First-principles data

HSE12s gives Zn on the Pt site (Zn<sub>Pt</sub>) in L12 Fe<sub>3</sub>Pt (substitution level 1/8) a near-Fermi-level density of states (DOS, window half-width ≈ 0.4 eV) of 0.351 states/eV per atom, a spin polarization near E<sub>F</sub> of -35.72 %, a total magnetic moment per cell of 78.53 μ_B and a maximum site-projected spin moment of 3.384 μ_B.

HSE06 gives monoclinic Cu<sub>4</sub>Ag<sub>3</sub>In<sub>3</sub>Sn<sub>2</sub> (#8) a near-Fermi-level density of states (DOS, window half-width ≈ 0.4 eV) of 0.306 states/eV per atom.

SCAN+rVV10 gives Ta5W3 (P4/mmm) a near-Fermi-level density of states (DOS, window half-width ≈ 0.4 eV) of 0.889 states/eV per atom.

r2SCAN gives Rh4NiZnIn2 (P4/mmm) a near-Fermi-level density of states (DOS, window half-width ≈ 0.4 eV) of 0.520 states/eV per atom, a spin polarization near E<sub>F</sub> of -51.73 % and a maximum site-projected spin moment of 1.147 μ_B.